DFT results

Crystal, System, Functional, Wiberg bond index of the Ta–O bond to the leaving group
the first intermediate in the aqueous cleavage of the Ta-O bond of TaO(OH)2-OTaO(OH)2 (a cluster model of Ta2O5) by H2O2 (keeping its O-O bond), "3 further explicit waters, etchant at 1 mol/L, a path on which the metal first binds the new group; at this point: with the bond whole and a new group other than water on the metal", ωB97M-V/SMD//B3LYP-D4, 0.88